{"formula": "zinc and titanium co-doped AlN, hexagonal BN-like polymorph with planarity enforced, 4.17% and 4.17% of cation sites respectively", "case": "fully relaxed, single Al44Zn2Ti2N48 SQS", "xc": "PBEsol", "remark": "not checked against measurements", "ΔE relative to wurtzite [meV per formula unit]": 167.1}
{"formula": "bare β-Si3N4(0001)", "case": "Al atom (bonded to 2 C and Cl, and to N of the surface) of intact adsorbed AlMe2Cl, coverage 0.67 per nm²", "xc": "PBEsol ΔSCF on r2SCAN+rVV10 geometries", "remark": "not checked against measurements; the surface is metastable, as it has a lower form; at best metastable, as a reacted form is lower", "Al 2p3/2 BE shift from the vapor-phase Me2AlCl value for Al with bonds to 2 C and Cl [eV]": 0.47}
{"formula": "OH on the fully Si–Cl terminated Si(111) surface", "case": "intact molecule, surface coverage 0.87 nm^-2", "xc": "rev-vdW-DF2//r2SCAN+rVV10", "remark": "not checked against measurements", "ΔE_ads (negative means binding) [eV]": -2.03}
{"formula": "the reaction SiI3CH2CHCH2* → SiI2CH2CHCH2* + I* on Si-terminated CoSi2(111)", "xc": "harmonic transition-state theory on RPBE//rev-vdW-DF2", "remark": "the reactant is unbound in this method, so this means little", "log10 of the forward rate coefficient in s⁻¹ at 200 °C": 3.4, "log10 of the forward rate coefficient in s⁻¹ at 300 °C": 5.0, "log10 of the forward rate coefficient in s⁻¹ at 400 °C": 6.2}
{"formula": "atomic oxygen adsorbed on rhodium (111) with oxygen preadsorbed at 7.9 atoms/nm²", "case": "1.01 nm² of surface per periodic cell", "xc": "optB88-vdW//rev-vdW-DF2", "remark": "the same calculation in rev-vdW-DF2 missed its lab check on clean surfaces", "formation energy relative to H2O(g) and H2(g) [eV]": 1.28, "adsorption energy difference from the bare surface (positive if weaker) [eV]": 1.13}
{"formula": "gaseous Pd(OH)2", "case": "name: dihydroxopalladium", "xc": "CCSD(T)//ωB97X-D3(BJ)", "remark": "not checked against measurements", "vertical IP [eV]": 10.06, "adiabatic IP [eV]": 9.84, "vertical electron affinity (VEA) [eV]": 2.45, "adiabatic electron affinity E_ea [eV]": 2.63, "vertical detachment energy (VDE) of the anion [eV]": 2.79}
{"formula": "gaseous SiH3(NSi2H6)", "case": "name: trisilylamine (TSA)", "xc": "ωB97M-V//ωB97X-D3(BJ)", "remark": "the ion is at best metastable", "Si 3p character of the added electron's orbital in the geometry-optimised anion [%]": 48, "H 1s character of the added electron's orbital in the geometry-optimised anion [%]": 29, "Si 3s character of the added electron's orbital in the geometry-optimised anion [%]": 12, "residual weight of the relaxed anion's extra-electron orbital after projecting out the occupied free-atom shells [%]": 7, "RMS orbital radius of the additional electron in the relaxed negative ion [angstrom]": 2.2}
{"formula": "HF on an aminated monoclinic HfO2(001) slab with 3.8 bridging NH2 and 3.8 bridging OH per nm²", "case": "intact molecule, surface coverage 0.95 nm^-2", "xc": "HSE06-D3//r2SCAN+rVV10", "remark": "not checked against measurements; the surface is metastable, as it has a lower form; at best metastable, as a reacted form is lower in r2SCAN+rVV10", "ΔE_ads (negative means binding) [eV]": -0.42}